Computed values

Formula  Space group  System  Theory  Result
Ni3Sn2Sb2  C2/m  (001) surface, 10.2 Å film  PET-OMat-S (machine-learned potential)  surface energy 0.68 J m⁻²
ordered Sc₀.₅In₀.₅N  P4/mmm  neutral missing scandium atom, 32 atoms per supercell, pure elements as reference  SevenNet-l3i5+D3(BJ) (machine-learned potential)  formation energy E_f 7.33 eV
AlIn₂P₂As  P3m1  (11-20) slab, thickness t = 4.2 Å  DFT-LDA  calculated Eg 1.89 eV
ZnPtY₂  P4/mmm  (1 1 0) slab, thickness t = 5.0 Å  DFT (PBE)  WF 3.30 eV